First-principles data

At the r²SCANh level, monoclinic Al4 O8 Ti1 [#12] shows a computed band gap of 3.87 eV.
According to r²SCAN+rVV10, the (10-12) surface of trigonal Hf2 N3 Sc1 [#164] has a surface energy of 1.93 J/m².
According to BSE on r²SCAN, monoclinic Ho4 Mg1 S7 [#12] has a linear dichroism of the S K edge of 0.07 Mb and a depth of the S K edge's first peak under the conduction band by the Bethe-Salpeter equation of -4.3 eV.
According to DFT (r2SCAN), the (111) surface of orthorhombic O5 Sr1 V2 [#59] has a surface energy of 0.84 J/m².
At the hybrid DFT (HSE06) level, rhombohedral In1 P1 S1 Zn1 [#160] shows a volume of 23.1 Å³ per atom.
According to DFT (r2SCAN), orthorhombic Cr1 Ir1 O4 [#65] has a computed band gap of 0.00 eV.
At the DFT (r2SCAN) level, the (011) surface of Rb2As3 [Fmmm] shows a surface energy of 0.24 J/m².
At the DFT (r2SCAN) level, rhombohedral Pd6 Rh7 [#166] shows a bulk modulus of 198 GPa.